| Formula | Symmetry | Functional | Mean atomic volume [Å^3/atom] |
|---|---|---|---|
| trigonal In2Ga4P3As3 | P3m1 | PET-OMat-S (machine-learned potential) | 24 |
| HfNbGe2 | Imm2 | HSE06 | 19 |